Calculated properties

Hf3Fe2Cu [P4/mmm], (110) surface, 8.7 Å film
functional: SevenNet-0 (machine-learned potential)
surface energy: 1.76 J m-2

Cd3HgZn4Te8 [#160], Ga(Zn) defect (site 2 of 4), site fraction 1/12
functional: r²SCAN+D3(BJ)-ATM
remark: doubtful: the moment doesn't fit the electron count, so bands are partly filled on this k-mesh
calculated maximum gap around the Fermi energy: 0.386 eV
calculated gap between the highest occupied and lowest unoccupied levels: 0.000 eV

(100) V3B2 surface [#127], film thickness 8.5 Å
functional: GGA-PBEsol
near-Fermi-level density of states (DOS, window half-width ≈ 0.2 eV): 0.692 states/eV per atom

SrRh2As2 [I4/mmm], (101) surface, 19.1 Å film
functional: r²SCAN+SOC
remark: doubtful: it includes the strain energy of another functional's geometry
surface energy: 0.87 J m-2